Task: estimate the LC-ωPBE-D3(BJ)/SMD//B3LYP-D4 result for the aqueous cleavage of the Si-N bond of Si(OH)3-N(SiH3)2 (a cluster model of silicon nitride) by HO2⁻ (keeping its O-O bond) (3 additional explicit water molecules, 1 M etchant, associative mechanism) (remark: this method missed its lab check; the change with temperature is unreliable; ωB97M-V's Si-N barriers are far below those from measured etch rates).
Answer: per-bond log10 TST rate (rate in s⁻¹) for 1 M etchant at T = 80 °C 2.0

Task: estimate the HSE06-D3(BJ)//r2SCAN+rVV10 result for the reaction O-H* + Hf(NMe2)4 → O-Hf(NMe2)3* + HNMe2 (Hf(NMe2)4 = tetrakis(dimethylamido)hafnium) at a full inhibitor layer of butylphosphonic acid (bound by BuPO3H2 + OH* → PC4H10O3* + H2O; 3.4 per nm²) on OH-terminated amorphous SiO2 (4.1 OH nm⁻²) (lateral cell area: 1.45 nm²) (remark: not checked against measurements; from a constrained structure, not a true saddle; one patch of a glass that a learned potential made; the slab has a lower form).
Answer: transition-state energy referenced to the reactants at infinite separation 4.17 eV and ΔE‡ (from the adsorbed state) 4.99 eV